When SnCrTlS₄ (Pm, monoclinic) is calculated with r²SCAN+rVV10, the bulk modulus is 43 GPa.
When α-BeH₂ (Ibam, orthorhombic) is calculated with Boltzmann equation in r²SCAN, the share of the lattice thermal conductivity that is tunnelling between modes at 300 K by the Boltzmann equation in r2SCAN is 3.90 %, the ratio of the best direction's lattice thermal conductivity to the worst's at 300 K by the Boltzmann equation in r2SCAN is 1.52, the lattice thermal conductivity in its worst direction at 300 K by the Boltzmann equation in r2SCAN is 11.18 W/(m K), the mean width of the phonons, as a share of their frequency, at 300 K by the Boltzmann equation in r2SCAN is 2.87 % and the mean lattice thermal conductivity in r2SCAN at 300 K is 14.5 W/(m K).
We ran r²SCAN+rVV10 on AlBeSr₂ (R3m, rhombohedral) (remark: the magnetic order is undecided) and found that its largest atomic moment is 0.10 μB, its magnetisation is 0.05 T and its size of the spin polarisation at Fermi level is 8 %.
When Sc3RuN (Pm-3m) is calculated with r2SCAN, the shear modulus is 59 GPa and the Young's modulus is 155 GPa.
When Mn3ScO6 (P-1) is calculated with HSE06, the calculated least direct gap is 1.80 eV.
We ran r²SCAN+rVV10 on GaV₆As (Pm3̄, cubic) and found that its calculated band gap is 0.00 eV.
When MgAg₂SiTe₄ (Pc, monoclinic) is calculated with Boltzmann equation in r²SCAN, the share of the lattice thermal conductivity that is tunnelling between modes at 300 K by the Boltzmann equation in r2SCAN is 12.08 %, the ratio of the best direction's lattice thermal conductivity to the worst's at 300 K by the Boltzmann equation in r2SCAN is 1.21, the lattice thermal conductivity in its worst direction at 300 K by the Boltzmann equation in r2SCAN is 0.73 W/(m K), the mean width of the phonons, as a share of their frequency, in r2SCAN at 300 K is 4.1 % and the mean lattice thermal conductivity at 300 K by the Boltzmann equation in r2SCAN is 0.81 W/(m K).
When ordered NiSb₀.₅As₀.₅ (202̄1) (P6̄m2, hexagonal) (spin-unpolarized) is calculated with r²SCAN+rVV10, the surface energy is 1.08 J/m2.